rev-vdW-DF2 predicts that the reaction Rh(Me-amd)(CO)2* → Rh(Me-amd)(CO)* + CO* on Rh(111) precovered with 10.2 Si per nm² (1.57 nm² cell, Me-amd: N,N'-dimethylacetamidinate) (remark: the barrier may be too high, as the path starts above the reactants' lowest state) has a Rh-C distance in the transition state (breaking bond) of 2.83 Å, a magnitude of the transition state's imaginary frequency (rigid slab) of 107 cm-1, a net Bader charge on the adsorbate in the transition state of -1.62 e and a zero-point correction to the forward barrier of -0.03 eV.